Simulation summary

HSE06 at r2SCAN's lattice predicts that C on O's site next to Ca on Hf's site in monoclinic HfO2 in P21/c (charge +2, at a 3-fold site of O, C1 symmetry) has an interatomic distance d_C–O from the defect C, averaged over 2 adjacent O atoms of 1.302 Å.
RPBE at r2SCAN's lattice gives a complex of a C dopant on a Si site and a F dopant on an O site in alpha-quartz silica (q = -1, point group C1) an interatomic distance d_C–O from the defect C, averaged over 2 adjacent O atoms of 1.417 Å and a F-Si bond distance at the defect site of 1.669 Å.